Calculated properties

* MnV$_3$Zr$_2$ (space group R$\bar{3}$m, rhombohedral): r2SCAN quadrupole coupling size (V) 1.42 MHz, highest NQR line (V) 0.301 MHz, field gradient Vzz (Mn) -1.84 ×10²¹ V/m², field gradient's asymmetry (Mn) 0.00, quadrupole coupling size (Mn) 14.7 MHz, highest NQR line (Mn) 4.40 MHz
* CaRu2GaP (space group I4mm): r2SCAN quadrupole coupling size (Ru) 98.8 MHz, highest NQR line (Ru) 29.4 MHz, field gradient Vzz (Ga) 5.63 ×10²¹ V/m², field gradient's asymmetry (Ga) 0.00, quadrupole coupling size (Ga) 23.3 MHz, highest NQR line (Ga) 11.6 MHz
* Ga$_2$LaKI$_6$ (space group R3, rhombohedral): r²SCAN+rVV10 quadrupole coupling size (La) 0.998 MHz, highest NQR line (La) 0.214 MHz
* norsethite barium magnesium carbonate (space group R$\bar{3}$c, rhombohedral): r2SCAN quadrupole coupling size (O) 7.57 MHz, highest NQR line (O) 2.00 MHz